Computed values

Ba3 O9 Sc2 W1 in P$\bar{3}$m1, neutral O-site vacancy (next to 1 W), 30-atom cell; GGA-PBEsol (remark: doubtful: the moment doesn't fit the electron count, so bands are partly filled on this k-mesh); total magnetic moment per cell 0.745 Bohr magnetons; maximum local spin moment 0.094 Bohr magnetons
Sr2ScRuO6 in R-3, neutral Li interstitial, 30-atom cell; vdW-DF-C09 (remark: not the ground state); total magnetic moment per cell 7.989 Bohr magnetons; maximum local spin moment 1.668 Bohr magnetons
InGa3Se4 in Pmm2, P substituting for Se (site 2 of 4), 1 in 16; rVV10 (remark: doubtful: the moment doesn't fit the electron count, so bands are partly filled on this k-mesh); total magnetic moment per cell 0.562 Bohr magnetons; maximum local spin moment 0.131 Bohr magnetons
Bi1 Ga1 O3 in P2$_1$/c, Mg incorporated on the Ga sublattice, 1 in 8; SOGGA; total magnetic moment per cell 1 Bohr magnetons; maximum local spin moment 0.159 Bohr magnetons
ZrS2I2 in P-1, neutral I vacancy (site 2 of 2), 30-atom cell; r2SCAN+D3(BJ); total magnetic moment per cell 1 Bohr magnetons; maximum local spin moment 0.314 Bohr magnetons
Al1 In5 P5 Sb1 in P3m1, Ge incorporated on the P sublattice (site 2 of 5), 1 in 15; LDA (remark: doubtful); total magnetic moment per cell 0.265 Bohr magnetons; maximum local spin moment 0.016 Bohr magnetons
wolframite InTaO$_4$, Hg incorporated on the In sublattice, 1 in 8; r²SCAN; total magnetic moment per cell 1 Bohr magnetons; maximum local spin moment 0.223 Bohr magnetons
Al7 As3 P2 Sb2 in R3m, neutral Al-site vacancy (site 4 of 7), 56-atom cell; LDA (remark: doubtful: the moment doesn't fit the electron count, so bands are partly filled on this k-mesh); total magnetic moment per cell 0.702 Bohr magnetons; maximum local spin moment 0.254 Bohr magnetons
Ni2CuIn2 in P-3m1, Co substituting for Cu, 1 in 6; r²SCAN (remark: doubtful); total magnetic moment per cell 2.795 Bohr magnetons
Bi1 Cs2 Li1 in Cmcm, Sn incorporated on the Bi sublattice, 1 in 8; LDA; total magnetic moment per cell 1 Bohr magnetons; maximum local spin moment 0.556 Bohr magnetons
Mg2 Ni1 O4 in Imma, Au incorporated on the Ni sublattice, 1 in 8; PBEsol+SOC; total magnetic moment per cell 0.901 Bohr magnetons; maximum local spin moment 0.297 Bohr magnetons; maximum on-site orbital magnetic moment (absolute value) 0.015 Bohr magnetons
Ba2 La1 O6 Ru1 in R$\bar{3}$, neutral La-on-Ba antisite defect, 30-atom cell; r2SCAN+rVV10 (remark: not the ground state); total magnetic moment per cell 8 Bohr magnetons; maximum local spin moment 1.715 Bohr magnetons
Na2 O2 Sr1 in P$\bar{3}$m1, La incorporated on the Sr sublattice, 1 in 6; GGA-PBEsol (remark: doubtful); total magnetic moment per cell 0.312 Bohr magnetons; maximum local spin moment 0.004 Bohr magnetons
Al1 As7 Ga5 In1 in R3m, neutral Ga-site vacancy (site 1 of 5), 42-atom cell; vdW-DF-cx (remark: doubtful: the moment doesn't fit the electron count, so bands are partly filled on this k-mesh); total magnetic moment per cell 0.861 Bohr magnetons; maximum local spin moment 0.116 Bohr magnetons
Ga3 In5 Se4 Te4 in Pm, Br incorporated on the Te sublattice (site 4 of 4), 1 in 8; TASK (remark: doubtful: the moment doesn't fit the electron count, so bands are partly filled on this k-mesh); total magnetic moment per cell 0.778 Bohr magnetons; maximum local spin moment 0.121 Bohr magnetons
RbGaBiH in P3m1, neutral H vacancy, 36-atom cell; LDA (remark: doubtful: the moment doesn't fit the electron count, so bands are partly filled on this k-mesh); total magnetic moment per cell 0.500 Bohr magnetons; maximum local spin moment 0.195 Bohr magnetons
B-Ta2O5 in C2/c, Cd substituting for Ta, 1 in 8; LDA; total magnetic moment per cell 3 Bohr magnetons; maximum local spin moment 1.016 Bohr magnetons
Mg1 Mo1 O6 Ra2 in Fm$\bar{3}$m, neutral Ra-site vacancy, 30-atom cell; r²SCAN; total magnetic moment per cell 1.999 Bohr magnetons; maximum local spin moment 0.393 Bohr magnetons
As1 Ga6 N3 P2 in C222, Si incorporated on the P sublattice, 1 in 4; AM05 (remark: doubtful); total magnetic moment per cell 0.111 Bohr magnetons; maximum local spin moment 0.015 Bohr magnetons
Bi1 In3 Se6 in P2$_1$/m, Pb incorporated on the In sublattice (site 2 of 3), 1 in 12; r²SCAN (remark: doubtful); total magnetic moment per cell 0.333 Bohr magnetons; maximum local spin moment 0.053 Bohr magnetons
Ba3 Ge2 Mn1 O8 in P$\bar{3}$m1, neutral Ba-site vacancy (23-fold site), 28-atom cell; TASK; total magnetic moment per cell 8 Bohr magnetons; maximum local spin moment 4.206 Bohr magnetons
Br3 Cs1 Pb1 in R$\bar{3}$c, Bi incorporated on the Pb sublattice, 1 in 6; r2SCAN+rVV10 (remark: doubtful); total magnetic moment per cell 0.333 Bohr magnetons; maximum local spin moment 0.142 Bohr magnetons
zincblende InSb, Gd incorporated on the In sublattice, 25% Gd; BEEF-vdW; total magnetic moment per cell 7 Bohr magnetons; maximum local spin moment 6.786 Bohr magnetons
B20 RuGe in P2$_1$3, S incorporated on the Ge sublattice, 1 in 16; LDA (remark: doubtful: a missing or small moment may come from starting with too little spin, or none); total magnetic moment per cell 0.004 Bohr magnetons; maximum local spin moment 0.000 Bohr magnetons